DFT results

HISS gives an O vacancy in amorphous InGaZnO4 of low density (5.53 g/cm³) (remark: a learned potential made the glass; not checked against measurements; some of its traps are shallow in r2SCAN, and may ionise in a larger cell) a transition energy E(+2/0), standard deviation over sites of 0.29 eV, a SD of the (+2/0) CTL over sites, with any downhill hop taken in both charge states of 0.30 eV and a standard deviation over sites of the +2/0 transition level, both charges at one site of 0.32 eV. HSE06 (relaxed in HSE06) predicts that a single Cl-for-O substitution in an amorphous oxide with cation composition In:Ga:Zn = 10:1:1 (remark: a learned potential made the glass; not checked against measurements; some sites trap no further electrons; some of its traps are shallow in r2SCAN, and may ionise in a larger cell) has a transition energy E(+1/-1), standard deviation over sites of 0.45 eV.